orthorhombic Zr₂I₅Br (Amm2, #38) was studied in PET-OMat-S+D3(BJ) (machine-learned potential) (remark: without LO-TO splitting), where its highest-frequency Γ mode without LO–TO splitting equals 219 cm-1.
orthorhombic Ti₅Ir₆Al (Immm, #71) was studied in PBEsol (remark: without LO-TO splitting), where its highest-frequency Γ mode without LO–TO splitting equals 353 cm-1.
Within PET-OMAD-S (machine-learned potential), monoclinic SrY₂Se₄ (P2/m, #10) (remark: without LO-TO splitting) is found to have a highest-frequency Γ mode without LO–TO splitting of 217 cm-1.
Within MACE-MPA-0 (machine-learned potential), tetragonal MoMnNi₂ (I4/mmm, #139) (remark: without LO-TO splitting) is found to have a highest-frequency Γ mode without LO–TO splitting of 233 cm-1.